DFT results

At the PBEsol level, monoclinic Fr2CuAgS3O in Cm (remark: doubtful: the cell and its end members may not have kept one structure) shows an energy of mixing from Fr2CuAgO4 and Fr2CuAgS4 in the Amm2 structure of 22.24 meV/atom.